Computed values

- Rh6ScZr (P4/mmm), neutral missing Sc atom (VSc), 32-atom cell: r2SCAN+SOC density of states within about 0.4 eV of the Fermi level 0.892 states/eV per atom
- AlB2-type B2Nb, substitutional Ga on the Nb site (GaNb), 6.25% Ga: HSE12 density of states within about 0.4 eV of the Fermi level 0.270 states/eV per atom
- Hf6In2Ru (P-62m): GGA-PBEsol density of states within about 0.4 eV of the Fermi level 1.015 states/eV per atom
- Fe2LaO12Sr3Ta2 (P1), substitutional F on the O site (FO) (site 3 of 12), 4.17% F: r2SCAN+rVV10 density of states within about 0.4 eV of the Fermi level 0.136 states/eV per atom, spin polarisation near the Fermi level -100 %, net spin moment of the cell 17 μB, largest spin moment on one atom 3.759 μB
- FeCo9 (P-6m2): PBEsol+SOC density of states within about 0.4 eV of the Fermi level 1.088 states/eV per atom, largest spin moment on one atom 2.360 μB, largest orbital moment on one atom, in size 0.086 μB
- Lu5Rh3 (P63/mcm): OFR2 density of states within about 0.4 eV of the Fermi level 0.677 states/eV per atom
- Au2PbYb2 (P4/mbm): SG4 density of states within about 0.4 eV of the Fermi level 0.436 states/eV per atom
- Rh: DFT-LDA density of states within about 0.4 eV of the Fermi level 1.412 states/eV per atom